First-principles data

Formula  Space group  System  Theory  Remark  Result
IrFeTiHf  F$\bar{4}$3m  neutral Hf-on-Ir antisite (HfIr), cell size N$_{atoms}$ = 32  r2SCAN meta-GGA  doubtful  DOS near E$_{F}$ (about ±0.4 eV) 0.599 states/eV per atom; spin polarization P close to the Fermi level 27.18 %; largest atomic spin magnetic moment 2.033 μB
IrBa$_{2}$O$_{4}$  I4/mmm  Cs substituting for Ba (CsBa), 25% Cs substitution  MS1  -  DOS near E$_{F}$ (about ±0.4 eV) 0.563 states/eV per atom
Cr$_{2}$YSrO$_{8}$  I$\bar{4}$m2  Co substituting for Cr (CoCr) (site 2 of 2), 1 out of 6  GGA-PBEsol  -  DOS near E$_{F}$ (about ±0.4 eV) 0.479 states/eV per atom; spin polarization P close to the Fermi level -13.46 %; net spin magnetic moment per cell 4.112 μB; largest atomic spin magnetic moment 2.807 μB
Hf3ZrS5Te3  P3m1  Sb substituting for Te (site 3 of 3), 1 in 12  r2SCAN meta-GGA  -  DOS near E$_{F}$ (about ±0.4 eV) 0.190 states/eV per atom
HfCoSi  Pnma  W substituting for Hf, 25% W  r2SCAN meta-GGA  -  DOS near E$_{F}$ (about ±0.4 eV) 0.550 states/eV per atom
Al$_{2}$Ta  Pnma  neutral interstitial O atom ($\mathrm{O_{i}}$), cell size N$_{atoms}$ = 24  r2SCAN meta-GGA  -  DOS near E$_{F}$ (about ±0.4 eV) 0.356 states/eV per atom
Hf2VGe2  P4/mbm  -  GGA-PBEsol  -  DOS near E$_{F}$ (about ±0.4 eV) 0.624 states/eV per atom; Voigt–Reuss–Hill shear modulus 99.21 GPa; Young's modulus (Voigt–Reuss–Hill average) 246.2 GPa; C11 268.7 GPa; C12 109.4 GPa; C13 106.0 GPa
Zn$_{8}$Ni$_{8}$AuPd$_{15}$  F$\bar{4}$3m  -  GGA-PBEsol  -  DOS near E$_{F}$ (about ±0.4 eV) 1.254 states/eV per atom; spin polarization P close to the Fermi level -37.09 %; largest atomic spin magnetic moment 0.408 μB
La3Rh9P2  P-3m1  neutral La vacancy (site 2 of 2), 28-atom cell  HSE06 hybrid DFT  -  DOS near E$_{F}$ (about ±0.4 eV) 0.592 states/eV per atom
Au$_{7}$Cu$_{2}$  P$\bar{3}$1m  -  revTPSS  -  DOS near E$_{F}$ (about ±0.4 eV) 0.270 states/eV per atom
Sn$_{5}$Ge$_{4}$Si  Cm  -  HSE06 hybrid DFT  -  DOS near E$_{F}$ (about ±0.4 eV) 0.032 states/eV per atom
ZnV$_{2}$N  P6$_{3}$/mmc  neutral vacancy on the vanadium sublattice ($\mathrm{v_{V}}$), cell size N$_{atoms}$ = 32  HISS  -  DOS near E$_{F}$ (about ±0.4 eV) 0.401 states/eV per atom
B2 CoAl  Pm-3m  V substituting for Co, 1 in 16  r2SCAN+rVV10  doubtful  DOS near E$_{F}$ (about ±0.4 eV) 0.322 states/eV per atom; spin polarization P close to the Fermi level 38.48 %; net spin magnetic moment per cell 5.581 μB; largest atomic spin magnetic moment 2.101 μB
PtRuO$_{4}$  I4$_{1}$md  neutral vacancy on the Ru sublattice (VRu), cell size N$_{atoms}$ = 24  GGA-PBEsol  -  DOS near E$_{F}$ (about ±0.4 eV) 0.505 states/eV per atom
Co$_{3}$BSn  Pm$\bar{3}$m  neutral vacancy on the Sn sublattice (VSn), cell size N$_{atoms}$ = 35  MS-PBEl  -  DOS near E$_{F}$ (about ±0.4 eV) 0.446 states/eV per atom; spin polarization P close to the Fermi level 0.44 %; net spin magnetic moment per cell 17.55 μB; largest atomic spin magnetic moment 0.978 μB
AuPtScMg  F$\bar{4}$3m  -  r2SCAN meta-GGA  -  DOS near E$_{F}$ (about ±0.4 eV) 0.472 states/eV per atom